According to RPBE//r2SCAN+rVV10, the etch step CH3Cl(g) → CH3 (on 1 Sb) + Cl (on 1 Ga) (CH3Cl breaking its C-Cl bond) on clean GaSb(110) surface (supercell cross-section 1.58 nm²) (remark: not checked against measurements) has an activation barrier (from the adsorbed state) of 0.69 eV, a transition-state energy (relative to the separated reactants) of 0.80 eV, a reverse barrier of 1.51 eV and an overall barrier (largest rise from any state to a later one) of 0.80 eV.
At the ωB97M-V//r2SCAN+rVV10 level, the reaction O-Co(iPr-amd)* + HCOOH → O-Co(O2CH)* + HiPr-amd (co-reactant's ligand exchange; following O-H* + Co(iPr-amd)2 → O-Co(iPr-amd)* + HiPr-amd; the grafted Co is bonded to one O and one OH of the surface; iPr-amd = N,N'-diisopropylacetamidinato) on alpha-cristobalite SiO2 (101) surface, single silanol coverage 4.9 /nm² (periodic surface cell, 1.63 nm²) (remark: r2SCAN+rVV10 missed its lab check on barriers; a lower path may exist; the reference surface isn't in its lowest form; the reference surface relaxed to a lower form) shows an activation barrier (from the adsorbed state) of 0.10 eV, a transition-state energy (relative to the separated reactants) of -0.53 eV, a reverse barrier (from the adsorbed products) of 0.88 eV and an overall barrier (largest rise from any state to a later one, desorption included) of 1.67 eV.
At the HSE06-D3(BJ)//r2SCAN+rVV10 level, the etch step (*Ge)(*GeH)2GeH + N2O(g) → (*GeH)2GeH-O-*Ge + N2(g) (N2O inserting O into the Ge-Ge back bond) on Ge(110), with one H on each top Ge atom (1.36 nm² cell) (remark: r2SCAN+rVV10 missed its lab check on barriers) shows an activation barrier (from the adsorbed state) of 2.58 eV, a transition-state energy (relative to the separated reactants) of 2.43 eV, a reverse barrier (from the adsorbed products) of 4.90 eV and an overall barrier (largest rise from any state to a later one, desorption included) of 2.58 eV.
At the HSE06-D3(BJ)//r2SCAN+rVV10 with a ωB97M-V cluster correction level, the reaction O-H* + Ti(NMe2)4 → O-Ti(NMe2)3* + HNMe2 (first ligand exchange) on Si(100)-2×1 surface with one OH and one H per dimer and all OH groups aligned on one side of the row (slab area 1.18 nm² per cell) (remark: r2SCAN+rVV10 missed its lab check on barriers) shows an activation barrier (from the adsorbed state) of 0.02 eV, a transition-state energy (relative to the separated reactants) of -0.93 eV, a reverse barrier (from the adsorbed products) of 1.20 eV and an overall barrier (largest rise from any state to a later one, desorption included) of 0.55 eV.
According to rev-vdW-DF2//r2SCAN+rVV10, the ligand transfer F* + Ga(CH3)3 → CH3* + GaF(CH3)2, which hands CH3 to a top Mg atom (originally bonded to 5 F) on MgF2(110) slab (1.58 nm^2 surface supercell) (remark: r2SCAN+rVV10 missed its lab check on barriers; a lower path may exist; no saddle was found; the ligand ends on another atom) has an activation barrier (from the adsorbed state) of 2.36 eV.
At the rev-vdW-DF2//r2SCAN+rVV10 level, the etch step F(g) → F (on the site's own Si), with the surface's Si-Si parted (the first reaction of F• near the Si-Ge dimer bond of (*GeF)(*Si)2SiF) on F-terminated Si0.5Ge0.5(100)-(2×1) surface with one F per dimer atom (initial-state d(Si–F) = 1.59 Å, d(Si–Si) = 2.35, 2.36 Å, d(Si–Ge) = 2.47 Å, 1.22 nm² surface cell) (remark: r2SCAN+rVV10 missed its lab check on barriers; a barrierless path may exist; a lower path may exist; another bond may react more easily; its electronic state is in doubt; one random arrangement of the alloy; semilocal DFT tends to lower or remove radicals' barriers; the etchant has already bound at the start; the saddle may be that of another motion) shows an activation barrier (from an intermediate) of 0.63 eV and a transition-state energy (relative to the separated reactants) of -3.26 eV.
At the r2SCAN+rVV10 level, the reaction In (second layer) + Ge (top layer) → In (top layer) + Ge (second layer) (direct exchange between the top two layers; the two bonded atoms swap places directly, with no adatom or vacancy to help) on bare germanium (001) wafer surface, 2×1 reconstructed (periodic surface cell, 2.56 nm²) (remark: not checked against measurements; the reference surface relaxed to a lower form) shows an activation barrier of 0.86 eV.
At the RPBE//r2SCAN+rVV10 level, the reaction O-H* + O-Ta(NtBu)(NEt2)2* → (O)2Ta(NtBu)(NEt2)* + HNEt2 (later ligand exchange; following O-H* + Ta(NtBu)(NEt2)3 → O-Ta(NtBu)(NEt2)2* + HNEt2; the grafted Ta is bonded to one O and two OH of the surface) on α-Al2O3(0001) hydroxylated to 15.3 bridging OH/nm² (slab area 1.37 nm² per cell) (remark: r2SCAN+rVV10 missed its lab check on barriers) shows an activation barrier (from the start of the path) of 0.13 eV and a reverse barrier (from the adsorbed products) of 0.05 eV.
At the HSE06-D3(BJ)//r2SCAN+rVV10 level, the reaction In(CH3)3(g) + NH2* → NH(In(CH3)2)* + CH4(g) (exchange with a surface group; the two bonds swap partners) at a surface Al atom on H-terminated AlN(0001) apart from the reaction site (H coverage of 3/4 monolayer, adjacent Al-H group, surface supercell of 1.00 nm²) (remark: not checked against measurements; a lower path may exist; other bonds change too; the surface rearranged as it relaxed) shows an activation barrier (from the start of the path) of 2.25 eV, a transition-state energy (relative to the separated reactants) of 0.10 eV and a reverse barrier (from the adsorbed products) of 2.62 eV.
According to RPBE//r2SCAN+rVV10, the reaction N-H* + GeMe4 → N-GeMe3* + CH4 (first ligand exchange) on (0001)-oriented beta-Si3N4 with surface concentrations of 6.0 NH2/nm2 and 6.0 NH/nm2 (slab area 1.50 nm² per cell) (remark: r2SCAN+rVV10 missed its lab check on barriers) has an activation barrier (from the adsorbed state) of 2.98 eV, a transition-state energy (relative to the separated reactants) of 3.26 eV, a reverse barrier (from the adsorbed products) of 3.05 eV and an overall barrier (largest rise from any state to a later one, desorption included) of 3.26 eV.
At the ωB97M-V//r2SCAN+rVV10 level, the ligand transfer F* + Si(CH3)3(OCH3) → OCH3* + SiF(CH3)3, which hands OCH3 to a top Zn atom (originally bonded to 4 F and 1 O) on fluorinated (10-10)-oriented wurtzite ZnO, fluorine areal density 11.9×10¹⁴ cm⁻² (1.34 nm^2 surface supercell) (remark: r2SCAN+rVV10 missed its lab check on barriers; a higher saddle may lie on the way; the surface is metastable, as it has a lower form) shows an activation barrier (from the adsorbed state) of 0.76 eV, a transition-state energy (relative to the separated reactants) of -0.27 eV, a reverse barrier (from the adsorbed products) of 0.85 eV and an overall barrier (largest rise from any state to a later one, desorption included) of 0.76 eV.
According to r2SCAN+rVV10, the reaction AsHC(CH3)3* → AsH* + H* + CH2C(CH3)2(g) (β-hydride elimination; the group's β H atom goes to a surface Ga atom that is two bonds from its site) at a threefold atom at the trench's edge and the dimer atom that it bears (Ga-AsHC(CH3)3 and As-H) on otherwise clean GaAs(001)-β2(2×4) (2.55 nm² cell) (remark: not checked against measurements; a lower path may exist; the reference surface relaxed to a lower form) has an activation barrier of 2.63 eV and a reverse barrier (from an intermediate) of 1.31 eV.
According to r2SCAN+rVV10, the etch step XeF2(g) → F (on 1 Si) + XeF (on 1 C) (XeF2 breaking its Xe-F bond) on bare 4H-SiC (11-20) slab (1.07 nm^2 surface supercell) (remark: not checked against measurements; no saddle was found) has an activation barrier (from the start of the path) of 0.00 eV.
According to rev-vdW-DF2//r2SCAN+rVV10, the reaction O-H* + GaCl3 → O-GaCl2* + HCl (first ligand exchange) on hydroxylated (111) surface of bixbyite-type In2O3, bearing 3.4 bridging OH groups per square nanometre (periodic surface cell, 1.78 nm²) (remark: r2SCAN+rVV10 missed its lab check on barriers; other bonds change too; the saddle covers only part of the step) has an activation barrier (from the adsorbed state) of 1.38 eV, a transition-state energy (relative to the separated reactants) of -0.91 eV, a reverse barrier (from an intermediate) of 1.36 eV and an overall barrier (largest rise from any state to a later one, desorption included) of 1.39 eV.
At the r2SCAN+rVV10 level, the reaction O-H* + O-La(OH)2* → (O)2La(OH)* + H2O (condensation; following O-H* + LaCp3 → O-La(C5H5)2* + CpH and then O-La(C5H5)2* + H2O → O-La(C5H5)(OH)* + CpH and then O-La(C5H5)(OH)* + H2O → O-La(OH)2* + CpH; the grafted La is bonded to one O and two OH of the surface) on hydroxyl-covered (0001) face of hexagonal La2O3 with an areal density of 10.0 OH nm⁻² (periodic surface cell, 1.20 nm²) (remark: not checked against measurements) shows an activation barrier of 0.59 eV, a reverse barrier (from the adsorbed products) of 0.02 eV and an overall barrier (largest rise from any state to a later one, desorption included) of 1.60 eV.
According to HSE06-D3(BJ)//r2SCAN+rVV10, the etch step CF3I(g) → CF3 (on 1 O) + I (on 2 Ga), with the surface's Ga-O formed, and Ga-O and Ga-O parted (CF3I breaking its C-I bond) on pristine β-Ga2O3(010) (supercell cross-section 1.37 nm²) (remark: not checked against measurements; its electronic state is in doubt; the surface is metastable, as it has a lower form) has an activation barrier (from the adsorbed state) of 1.81 eV, a transition-state energy (relative to the separated reactants) of 0.86 eV and a reverse barrier of 4.34 eV.
According to rev-vdW-DF2//r2SCAN+rVV10, the etch step *AuF + *F → AuF2(g) (the Au is an adatom, and takes F from the terrace) on Au(111) with a terrace F coverage of 3.4 nm⁻² (1.16 nm^2 surface supercell) (remark: not checked against measurements) has an activation barrier (from an intermediate) of 0.28 eV and a reverse barrier (from the adsorbed products) of 0.85 eV.
At the PBE0-D3(BJ) on r2SCAN+rVV10 geometries level, the reaction Zr-O + H2 → Zr-H + H-O of one molecule with one Zr-O bond in amorphous Zr2Al2O7 network (attack at Zr 6-fold coordinated by O, leaving O 3-fold coordinated by Zr at 103° and 126° to the reacting bond, one 2 Å bond chosen for low product energy) (remark: barely checked against measurements; a learned potential made the glass; other bonds change too; probably about 0.2 eV too low, to judge by coupled cluster on molecules; the search is unsure in glasses with a metal; includes the molecule's move from another atom, where it may react more easily; the attacked bond doesn't fully break) shows an activation barrier (from the molecule's lowest state beside the bond) of 0.63 eV.
At the PBE0-D3(BJ) on r2SCAN+rVV10 geometries level, the reaction Se-Se + CH3OH → Se-OCH3 + H-Se of one molecule with one Se-Se bond in amorphous GeSe2 network (on average for 3 bonds taken as representative) (remark: barely checked against measurements; a learned potential made the glass; probably about 0.2 eV too low, to judge by coupled cluster on molecules) shows an activation barrier (from the molecule's lowest state beside the bond) of 2.58 eV.
At the rev-vdW-DF2//r2SCAN+rVV10 level, the etch step (*AsH)(*Cl)InCl2 → the surface without it + InCl3(g) (InCl3 leaving; once the site has reacted with 3 HCl) on bare InAs(110) (1.57 nm² cell) (remark: not checked against measurements; it's only for a move to another site; the saddle may be that of another motion) shows an activation barrier of 0.58 eV, a reverse barrier (from the adsorbed products) of 0.58 eV and an overall barrier (largest rise from any state to a later one, desorption included) of 1.59 eV.